1. tetragonal SrTiO3 in I4/mcm, -3% biaxial strain parallel to (001): PBEsol strain component in the direction normal to (001) 2.360 %
2. tetragonal Ga2Mg5Bi in I4/mmm, -0.8% biaxial strain parallel to (001): r²SCAN strain component in the direction normal to (001) 0.651 %
3. tetragonal LuNiGa5 in P4/mmm, +1.5% biaxial strain parallel to (001): r²SCAN strain component in the direction normal to (001) -0.958 %
4. tetragonal PdCu2Al3 in P4/mmm, +1.6% biaxial strain parallel to (001): r²SCAN strain component in the direction normal to (001) -1.632 %
5. tetragonal MgHfPtZn in P42/mmc, +2.4% biaxial strain parallel to (001): r²SCAN strain component in the direction normal to (001) -3.702 %
6. tetragonal Ti4TaAl5 in P4/mmm, -0.8% biaxial strain parallel to (001): r²SCAN strain component in the direction normal to (001) 0.766 %
7. tetragonal Ti2Ru4Ni2Al3Si in I4mm, -1% biaxial strain parallel to (001): r²SCAN strain component in the direction normal to (001) 0.641 %
8. tetragonal Sr3AsClBr2 in P4/mmm, +0.5% biaxial strain parallel to (001): HSE06 strain component in the direction normal to (001) -0.126 %
9. SrCu2Se4 in I41/a, +2.4% biaxial strain in the (001) plane: r²SCAN strain component in the direction normal to (001) -2.362 %
10. tetragonal CaAuGa6 in P4/mmm, -1.5% biaxial strain parallel to (001): r²SCAN strain component in the direction normal to (001) 2.514 %
11. tetragonal KAlTe2 in P42/m, +3% biaxial strain parallel to (001): HSE06 strain component in the direction normal to (001) -0.438 %
12. NbMo2CrN2 in P4mm, +3% biaxial strain in the (001) plane: PBEsol strain component in the direction normal to (001) -1.806 %
13. tetragonal Ca2FeO3Cl in P4/nmm, -1% biaxial strain parallel to (001): r²SCAN strain component in the direction normal to (001) 1.321 %
14. α-Sr2VO4, +1.5% biaxial strain parallel to (001): r²SCAN strain component in the direction normal to (001) -1.273 %
15. tetragonal Ti3Fe4Ga in P4/mmm, +1.5% biaxial strain parallel to (001): r²SCAN strain component in the direction normal to (001) -0.828 %
16. Sc4FeAl3 in P4/mmm, +0.8% biaxial strain in the (001) plane: r²SCAN strain component in the direction normal to (001) -1.061 %
17. CeSF in P4/nmm, -0.75% biaxial strain in the (001) plane: PBEsol strain component in the direction normal to (001) 0.679 %
18. tetragonal TiNbN2 in P4/mmm, -0.8% biaxial strain parallel to (001): r²SCAN strain component in the direction normal to (001) 0.433 %
19. tetragonal Ba2OTe in P4/nmm, -1% biaxial strain parallel to (001): HSE06 strain component in the direction normal to (001) 0.424 %
20. tetragonal MgCd2Zn2O5 in I-4m2, -1.6% biaxial strain parallel to (001): r²SCAN strain component in the direction normal to (001) 2.330 %
21. tetragonal zircon BiVO4 in I41/amd, -1.2% biaxial strain in the (001) plane: r²SCAN strain component in the direction normal to (001) 0.798 %
22. La5Cd2Sn in I4/mcm, -2.4% biaxial strain in the (001) plane: r²SCAN strain component in the direction normal to (001) 3.150 %
23. chalcopyrite MgSiN2 in I-42d, +2.4% biaxial strain in the (001) plane: PBEsol strain component in the direction normal to (001) -3.961 %
24. tetragonal Mg5NiIn in P4/mmm, -0.75% biaxial strain parallel to (001): r²SCAN strain component in the direction normal to (001) 1.042 %